Calculated properties

Crystal & Case & Method & Remark & Result \\
\hline
amorphous SiO2 with 4.1 OH per nm² & reaction O-H* + Hf(MeCp)2Me(OMe) → O-Hf(MeCp)2Me* + MeOH (Hf(MeCp)2Me(OMe) = methoxo(methyl)bis(methylcyclopentadienyl)hafnium) at a full inhibitor layer of bis(dimethylamino)dimethylsilane (bound by SiMe2(NMe2)2 + H* → SiC4H12N* + C2H7N; 2.1 per nm²), less one molecule per cell,, 1.45 nm² cell, gas at 10 Pa & transition-state theory on optB88-vdW//r²SCAN+rVV10 & not checked against measurements; one patch of a glass that a learned potential made; the reference layer relaxed to a lower form; the slab has a lower form; with estimated vibrations & Arrhenius activation energy of the reaction from the adsorbed state at 250 °C 0.77 eV; log10 of the surface reaction rate constant relative to the adsorbed state, k in s⁻¹, T = 250 °C 3.7; log10 of the reverse rate constant in s⁻¹ at 250 °C 11.5; log10 of the fraction of impinging molecules that react at 250 °C -4.1 \\
bare Ru(0001) & reaction Ru(EtCp)(NC4H4) → C11H12NRu* + H* (by C-H scission; Ru(EtCp)(NC4H4) = (ethylcyclopentadienyl)(pyrrolyl)ruthenium), 1.01 nm² cell, gas at 10 Pa & transition-state theory on optB88-vdW//r²SCAN+rVV10 & r2SCAN+rVV10 missed its lab check on sticking probabilities; crowded by its periodic images; the adsorbed molecule has a nearly broken bond; with estimated vibrations & Arrhenius activation energy of the reaction from the adsorbed state at 250 °C 0.82 eV; log10 of the surface reaction rate constant relative to the adsorbed state, k in s⁻¹, T = 250 °C 5.5 \\